Simulation summary

zinc-blende ZnS (F-43m, No. 216), In substitutional on Zn (In(Zn)) by r2SCAN (remark: this charge state isn't settled) => distance from the In atom to its nearest neighbour, S (charge 0) 2.59 Å, displacement of the In atom from the lattice site (charge 0) 0.16 Å